rev-vdW-DF2 run on (0001) surface of β-Si₃N₄ bearing 6.0 NH₂ and 6.0 NH per square nanometer, band of the Si-N stretch of NH2 bonded to Si (mixed with the motion of the slab's own bonds; 2 modes per cell) at the reacting site after the step N-H* + MoCl5 → N-MoCl4* + HCl, cell area 1.5 nm² (remark: such values missed their lab check in r2SCAN+rVV10; the product may have lower forms) finished: harmonic wavenumber (intensity-weighted mean) = 844 cm-1
r2SCAN+rVV10//rev-vdW-DF2 run on reaction 2 MoOCl4(g) + 7/2 SiH3N(CH3)2(g) → MoSi2(s) + MoO2Cl2(g) + 3/2 SiCl4(g) + 7/2 CH3NCH2(g) + 7 H2(g) (remark: this method missed its lab check, putting depositions too far uphill) finished: electronic reaction energy = -0.04 eV, reaction free energy with each gas at 1 bar (200 °C) = -5.10 eV, reaction free energy with each gas at 1 bar (300 °C) = -5.98 eV, reaction free energy with each gas at 1 bar (400 °C) = -6.87 eV
r2SCAN run on wurtzite AlN with 4.17% B on the cation sublattice, film orientation (0001), +3% biaxial strain, Al₄₆B₂N₄₈ simulation cell, one quasi-random structure (remark: the same calculation in r2SCAN+rVV10 missed its lab check) finished: electromechanical coupling kt² = 14.0 %
r2SCAN+rVV10 run on O adatom on amorphous Al₂O₃ with 7.2 OH/nm², coverage 0.90 per nm², reacted: O2H (with OH from the surface, on Al) (remark: not checked against measurements; one small patch, and a learned potential made the glass; the surface is metastable, as it has a lower form; other products may be lower) finished: reactive adsorption energy from the gas (negative if exothermic) = -1.89 eV